Simulation summary

When a (001)-oriented polar orthorhombic Hf0.5Zr0.5O2 film (space group Pca2_1) between two short-circuited RuAl(110) electrodes (8 cation planes thick, ordered alloy, CsCl-type RuAl strained to fit the film, abrupt single-domain model, polarization counted from cubic fluorite, with 1/2 O removed and 1/2 N added for each outermost cation at its top interface) is calculated with PBEsol with a finer k-mesh on r2SCAN+rVV10 geometries (remark: not checked against measurements), the [E(P↑) − E(P↓)]/A is -0.03 J/m². When a shorted capacitor of polar (Pca21) Hf0.5Zr0.5O2 (111) between Pt(111) electrodes (6 cation planes thick, ordered alloy, fcc Pt strained to fit the film, abrupt single-domain model, polarization counted from cubic fluorite, with 1/2 O removed and 1/2 N added for each outermost cation at its top interface) is calculated with RPBE on r2SCAN+rVV10 geometries (remark: not checked against measurements; an electrode reconstructed; an energy is sensitive to the k-mesh), the [E(P↑) − E(P↓)]/A is -0.09 J/m². We ran PBEsol on r2SCAN+rVV10 geometries on a metal-ferroelectric-metal stack of (001)-oriented P4mm PbZr0.5Ti0.5O3 and Ir(001) electrodes at zero bias (16 cation planes thick, ending in (Zr,Ti)O2 below and PbO above, ordered alloy, fcc Ir strained to fit the film, abrupt single-domain model) (remark: not checked against measurements) and found that its [E(P↑) − E(P↓)]/A is -0.81 J/m². When a shorted capacitor of wurtzite Al0.67Sc0.33N (0001) on Mo(110) and under Ti-ended TiN(111) (8 cation planes thick, ordered alloy with zigzag chains of the rarer cation, bcc Mo and rock-salt TiN strained to fit the film, abrupt single-domain model) is calculated with PBEsol with a finer k-mesh on r2SCAN+rVV10 geometries (remark: not checked against measurements; the top electrode is strained by up to 5.6%), the [E(P↑) − E(P↓)]/A is 0.88 J/m².